First-principles data

rev-vdW-DF2 run on H–Si(111) (one Si–H bond per surface Si), band of the rock of CH3 bonded to Si (mixed with the antisymmetric Si-C stretch of CH3 bonded to Si; the 3rd highest in wavenumber of 3 such; 3 modes per cell) at the reacting site after the step Si-H* + SiMe3(NMe2) → Si-SiMe3* + HNMe2, cell area 1.2 nm² (remark: the product may have lower forms) finished: harmonic wavenumber (intensity-weighted mean) = 675 cm-1
r2SCAN+rVV10 run on amorphous SiO₂ surface model (OH coverage = 4.1 nm⁻²), band of the bend of OH bonded to Hf and Si (mixed with the Si-O stretch of O bonded to Hf and Si; the higher in wavenumber of 2 such; one mode per cell) at the reacting site before the step O-H* + (O)2HfCl2* → (O)3HfCl* + HCl (earlier: HfCl4 binds at O-H and loses Cl as HCl, then the grafted group loses Cl as HCl to another O-H), cell area 1.5 nm² (remark: such values missed their lab check in r2SCAN+rVV10; one small patch, and a learned potential made the glass) finished: harmonic wavenumber = 1031 cm-1
rev-vdW-DF2 run on hydrogen-terminated Si-face 4H-SiC(0001) surface (one H on each surface Si), band of the bend of SiH bonded to three C (8 modes per cell) at the reacting site after the step Si-H* + MoO2Cl2 → Si-MoO2Cl* + HCl, cell area 1.0 nm² (remark: the product may have lower forms; less sure, as it couples to atoms that were held) finished: harmonic wavenumber (intensity-weighted mean) = 764 cm-1
rev-vdW-DF2 run on pristine Ru(0001), band of the symmetric Ru-F stretch of F bonded to three Ru (one mode per cell) at the reacting site before the step F* + BF2* → BF3 (earlier: BF3 dissociates at its bond to F), cell area 1.0 nm² (remark: such values missed their lab check in r2SCAN+rVV10) finished: harmonic wavenumber = 369 cm-1
r2SCAN+rVV10 run on β-Si₃N₄(0001) with NH₂ and NH coverages of 6.0 and 6.0 nm⁻², loss peak (mostly the antisymmetric N-H stretch of weakly hydrogen-bonded NH2 bonded to Si) in the infrared difference spectrum (after less before, reacting groups only, field normal to the surface, 20 cm-1 line width) of the step N-H* + SiH2I2 → N-SiH2I* + HI, cell area 1.5 nm² (remark: such values missed their lab check in r2SCAN+rVV10; the product may have lower forms) finished: harmonic wavenumber = 3601 cm-1
RPBE at r2SCAN's lattice run on HZO (HfZrO₄) (Pc), (C_O–Mg_Hf) defect complex, polar orthorhombic phase, Hf and Zr in alternate (001) planes, charge +2, at a 3-fold site of O, C1 symmetry, local vibrational mode: the highest of 3, mainly a stretch of O-C (remark: its lab check passed, but had no case like this) finished: harmonic wavenumber = 1279 cm-1
r2SCAN+rVV10 run on H/Si₀.₅Ge₀.₅(100)-(2×1) with two H per dimer (one on each atom), band of the antisymmetric deformation of CH3 bonded to Si (6 modes per cell) at the reacting site after the step Si-H* + SiMe3(NMe2) → Si-SiMe3* + HNMe2, cell area 1.2 nm² (remark: one random arrangement of the alloy; the product may have lower forms) finished: harmonic wavenumber (intensity-weighted mean) = 1439 cm-1, harmonic wavenumber with D in place of H = 1039 cm-1
RPBE at r2SCAN's lattice run on monoclinic hafnium oxide (P2₁/c), (C_O–Mg_Hf) defect complex, charge 0, at a 3-fold site of O, C1 symmetry, local vibrational mode: the only one, mainly a stretch of O-C (remark: its lab check passed, but had no case like this) finished: harmonic wavenumber = 1227 cm-1